Computed values

## Ag(111) (clean surface), O atom (in ClMoO2; bonded to Mo) of the adsorbed product of the step MoO2Cl2 → MoO2Cl* + Cl*, surface coverage 0.87 nm⁻²
r2SCAN+rVV10 results
remark: the product may have lower forms
bond length O-Mo: 1.71 Å
height above the adsorbate-free surface's top heavy atom: 2.6 Å

## cleavage of AlH(CH3)2Cl* into AlH(CH3)2* and Cl* on Al/Cu-terminated η2-CuAl(001) (setting with b shortest and a longest)
optB88-vdW//rev-vdW-DF2 results
remark: the same calculation in rev-vdW-DF2 missed its lab check
activation barrier from the adsorbed reactant: 0.33 eV

## CuCl(110), reaction Cu* + Cl* + H(Me2amd)(g) → Cu vacancy + Cu(Me2amd)(g) + HCl(g) (Me2amd = N,N'-dimethylacetamidinate) at a top Cu atom (originally bonded to 3 Cl), 1.60 nm² cell
ωB97M-V//r2SCAN+rVV10 results
remark: r2SCAN+rVV10 missed its lab check on which materials etch; the whole slab distorted, so it may not be the real surface
overall reaction energy per atom removed: 3.75 eV

## interstitial B in the subsurface region of the Si-terminated C49 TiSi2(021) surface, axes a < c < b, 1.2 B atoms/nm², most stable site up to 2.37 Å deep
rev-vdW-DF2 results
remark: the real surface would probably be partly covered by its own adatoms; metastable, as a structure with a displaced host atom lies lower
height of B above the clean surface's top atoms: -2.70 Å
distance from B to the nearest Si: 1.95 Å
distance from B to the nearest Ti: 2.11 Å
Bader charge of B: -1.87 e

## 2-atom tungsten cluster adsorbed on the (2×1)-reconstructed Si(100) surface passivated by one NH2 and one H per dimer, with all NH2 aligned on one side of the row, lowest energy found, reactions with the surface allowed
r2SCAN+rVV10 results
remark: may include a change of the surface itself; an atom lies within the surface; the lowest form lies wholly beneath the top layer; it reacts with the surface, and a lower structure may well be missing
shortest distance to a surface N atom: 2.49 Å

## TiC in Fm-3m, Bi_Ti center
r2SCAN results
Bader charge of Bi: 1.63 e
magnetic moment of Bi: 0 μB
relaxation volume: 10.7 Å³
shortest Bi-C distance: 2.27 Å

## amorphous oxide with a metal composition of In:Ga:Zn = 1:3:2, O atom (bonded to 2 Ga and 1 Zn; 3.78 Å from the defect) at interstitial H (charge -1; as H on metal; nearest metals Ga at 1.6 Å, Zn at 2.3 Å, Zn at 2.4 Å, Ga at 2.7 Å and Zn at 3.1 Å)
LAK on r2SCAN geometries results
remark: such values missed their lab check; a learned potential made the glass; usually not the lowest form at this charge
quadrupole coupling C_Q of ¹⁷O: 5.03 MHz

## antiparallel MgCl2/PtSe2 heterobilayer with AbC AcB stacking (MgCl2 on top), stacking sequence read from the bottom up, capital letters denote anions, lattice-matched by strain
HSE06 on r2SCAN+rVV10 geometries results
remark: not checked against measurements
calculated band gap: 1.91 eV

## non-crystalline Ga-Zn oxide of metal composition Ga:Zn = 1:2, Zn atom (bonded to 3 O; to 4 O without the defect; 1.74 Å from the defect) at an O vacancy (charge 0; the missing O was bonded to 1 Ga and 2 Zn; nearest metals Zn at 1.3 Å, Ga at 1.6 Å, Zn at 1.7 Å, Zn at 3.4 Å and Ga at 3.5 Å)
LAK on r2SCAN geometries results
remark: such values missed their lab check; a learned potential made the glass
quadrupole coupling C_Q of ⁶⁷Zn: -9.4 MHz

## amorphous oxide with a metal composition of In:Ga:Zn = 1:3:6, O atom (bonded to 1 In, 1 Ga and 1 Zn; to 1 In, 1 Ga and 2 Zn without the defect; 2.62 Å from the defect) at an O vacancy holding one H (charge -1; as H on metal; the missing O was bonded to 3 In and 1 Zn; nearest metals In at 2.1 Å, Zn at 2.3 Å, In at 2.4 Å, In at 2.4 Å and In at 3.1 Å)
LAK on r2SCAN geometries results
remark: such values missed their lab check; a learned potential made the glass; it may ionize in a larger cell; metals trap two of the electrons, and in HSE06 such forms are almost never as stable as charge +1
quadrupole coupling C_Q of ¹⁷O: 3.53 MHz

## amorphous Ga-Zn oxide (Ga:Zn = 1:5), O atom (bonded to 4 Zn; 2.86 Å from the defect) at interstitial H (charge -1; as H on metal; nearest metals Zn at 1.7 Å, Zn at 1.8 Å, Zn at 2.8 Å, Zn at 3.3 Å and Zn at 3.4 Å)
r2SCAN results
remark: not checked against measurements; a learned potential made the glass; usually not the lowest form at this charge; without the cell's charged background, about 0.2 eV higher per unit of positive charge; with the core hole its sign may differ
initial-state O 1s binding-energy shift (relative to its element's mean in the defect-free film): -0.28 eV
initial-state O 1s binding-energy shift (relative to the same atom without the defect): -0.31 eV

## diamond(100)-2×1, clean, symmetric-dimer model, C atom (in C2H5O; bonded to 3 H and C) of reacted EtOH (split into C2H5O (on C) and H (on C)), surface coverage 0.99 nm⁻²
r2SCAN on r2SCAN+rVV10 geometries results
remark: other products may be lower
Bader charge of C (ground state): 0.06 e
Bader charge of C (with the core hole, counting its charge): -1.11 e
adsorbate's gain of Bader electrons with the core hole (which overstates the charge transfer): 0.16

## reaction Ni(Me-amd)2(g) + 3/5 Si2H6(g) → Ni(s) + 6/5 [CH3][N]1[SiH]2[N]([CH3])[C]12[CH3](g) + 4/5 C2H6(g) + 8/5 CH2NH(g), Me-amd: N,N'-dimethylacetamidinate
optB88-vdW//rev-vdW-DF2 results
remark: this method missed its lab check, putting depositions too far uphill
electronic reaction energy: 0.41 eV
reaction free energy with each gas at 1 bar (200 °C): -1.09 eV
reaction free energy with each gas at 1 bar (300 °C): -1.40 eV
reaction free energy with each gas at 1 bar (400 °C): -1.71 eV

## CH2OH adsorbed on the Ir(211) surface precovered with 1.8 × 10^14 CH2CHCH2/cm², 1.09 nm² surface supercell
r2SCAN+rVV10//rev-vdW-DF2 results
remark: the same calculation in rev-vdW-DF2 missed its lab check on clean surfaces; an adsorbed state may be short-lived
change in adsorption energy from the clean surface (positive if weaker): 0.20 eV

## monoclinic ZrO2 in P21/c, Mo on Zr's site, charge 0, spin 1, about C1 symmetry, nucleus: Zr with 7 O at 2.06 to 2.26 Å, 3.45 Å from the atom with the most spin
r2SCAN on HSE06 geometries results
remark: hardly checked against measurements for such a metal; the isotropic part lacks core polarization; in a test radical the isotropic part was over 25% off the all-electron value
axial ⁹¹Zr hyperfine coupling b (A∥ = a + 2b): -0.36 MHz

## amorphous Ga-Zn oxide (Ga:Zn = 5:1), O atom (bonded to 3 Ga; 3.09 Å from the defect) at an O vacancy with one H 2.4 Å away (charge -1; as H on metal; the missing O was bonded to 3 Ga; the metals nearest to the vacant site are Ga at 1.5 Å, Ga at 1.7 Å, Ga at 2.1 Å, Ga at 3.1 Å and Zn at 3.4 Å)
LAK on r2SCAN geometries results
remark: such values missed their lab check; a learned potential made the glass; metals trap two of the electrons
quadrupole coupling C_Q of ¹⁷O: 3.27 MHz